Simulation summary

Task: estimate the PBEsol+DMFT result for rhombohedral CrRu₂Sn (R-3m, rhombohedral).
Answer: largest persistent d-electron local moment in the paramagnet 2.689 μB and maximum equal-time d-shell moment 3.074 μB